DFT results

DFT-PBEsol gives the (10-11) face of trigonal Au2In2Sn in P-3m1, No. 164 (10.1 Å film) an electron work function of 4.4 eV.
DFT-HSE06 gives a neutral Pt-on-Mo antisite (site 4 of 5) in WMo8Pt3 in P2/m (24-atom cell) an average DOS within approximately ±0.4 eV of the Fermi level of 0.614 states/eV per atom.
DFT-r2SCAN gives tetragonal Mg2Rh2Si in P4/mbm, No. 127 a cell length a of 6.086 Å and a unit-cell edge length c of 4.302 Å.
vdW-DF2 predicts that a neutral vacant Mg site (next to 10 Mg and 2 Nb) in hexagonal BiMg14Nb in P-6m2, No. 187 (48-atom cell, from the pure elements) (remark: doubtful: it includes the strain energy of another functional's geometry) has an E_form of 1.0 eV.